Calculated properties

HSE06 on r2SCAN geometries (VASP) run on BP in F-43m, interstitial Cu at the coherent twin boundary on (111), a rotation twin, charge +1, relative to its lowest site in the bulk on the polar fault's lower-energy side (remark: not checked against measurements; uncertain by about 0.005 eV from the potential step across the fault) finished: relative energy of the site coordinated by 4 B, 2.3 Å from the fault centre towards the cation-terminated face = 0.040 eV, E_site (3.0 Å from the fault midplane toward the anion face, neighbors: 4 B) = -0.002 eV
r2SCAN+rVV10 on rescaled PBEsol geometries run on copper in Fm-3m, Pb solute atom at the (111) surface, unreconstructed, with the B step (close-packed, with a triangular microfacet), on the vicinal (332) surface with terraces 11.7 Å wide, one Pb per 7.6 Å of step, relative to Pb in place of a top-layer Cu atom in the terrace's middle (remark: not checked against measurements; sensitive to the k-mesh) finished: site energy E_site of an impurity substituting for a host Cu atom in the step-edge row = -0.38 eV, substitutional site energy at a surface-layer Cu position at the step bottom = 1.44 eV, site energy as a step-attached adatom (extra Cu atom referenced to the bulk) = -0.20 eV, energy of the terrace adatom site, with the extra Cu atom at its bulk chemical potential = 0.37 eV